Q: What does r2SCAN+rVV10 give for the (1 1 0) facet of orthorhombic NiPS [No. 29] (d_slab = 7.7 Å)?
A: The work function φ is 5.26 eV.

Task: estimate the SevenNet-l3i5 (machine-learned potential) result for cubic intermetallic Ta5V3Mo4Os4 [No. 215].
Answer: E_form -0.38 eV per atom

Q: What does LAK give for RhSb3S8 [R-3m] (remark: doubtful: it includes the strain energy of another functional's geometry)?
A: The E_form is -0.26 eV per atom.

Task: estimate the MACE-MPA-0 (machine-learned potential) result for an ultrathin sheet of monoclinic CdPb2O2I2 [No. 12] (1-layer slab) (remark: doubtful: it includes the strain energy of another functional's geometry).
Answer: E_form -1.07 eV per atom

Q: What does WC give for NaO [P-6m2]?
A: The C11 is 104.9 GPa, the C12 is 50.20 GPa, the C13 is 7.54 GPa and the C33 is 94.18 GPa.

Task: estimate the r2SCAN meta-GGA result for Zn substituting for Co (4-fold site) in YCo2P2 [P4/nmm] (1 in 16) (remark: doubtful).
Answer: net magnetic moment of the simulation cell (spin only) 4.504 Bohr magnetons

Task: estimate the r2SCAN meta-GGA result for monoclinic ScSeS [No. 12].
Answer: computed smallest valence-to-conduction band gap at the same k-point 1.117 eV

Q: What does HSE06 hybrid DFT give for a (100) film of YRh2Ga2 (about 8 Å thick (on the ordered crystal's own axes), with Ge for the outermost Ga)?
A: The work function φ is 4.11 eV.

Task: estimate the DFT-LDA result for monoclinic Zn3Se2Te [No. 9].
Answer: effective mass of electrons 0.07 m_e

Q: What does r2SCAN meta-GGA give for a Ge-for-Si substitution in tetragonal niobium nickel silicide NbNi9Si2 [No. 123] (substitution level 1/8)?
A: The electronic DOS in a window of about ±0.4 eV centered on the Fermi energy is 0.504 states/eV per atom.

Task: estimate the HSE06 hybrid DFT result for the (1 0 0) facet of orthorhombic MgCaSrAsSb [No. 36] (d_slab = 4.5 Å).
Answer: electron affinity (EA) 2.78 eV

Task: estimate the DFT (PBEsol) result for the (1 0 0) facet of tetragonal intermetallic Zr4IrGa [No. 97] (d_slab = 9.9 Å).
Answer: work function φ 3.43 eV